First-principles data

r2SCAN+U gives the (210) surface of Ba2FeTaO6 [Fm-3m] a specific surface energy of 1.30 J/m2.

learned potential, on a structure that it relaxed and DFT didn't gives the (0001) surface of RhSn [P6/mmm] a MLIP adsorption energy of CO at the MLIP-relaxed geometry, without DFT relaxation of -1.85 eV.